r2SCAN+rVV10 gives IrMnO₄ (P2/m, no. 10) (under biaxial strain of +1% in the (100) plane) (remark: doubtful) a longest distance from Mn to its first shell of neighbours of 1.950 Å and a strain normal to the (100) plane of -1.262 %.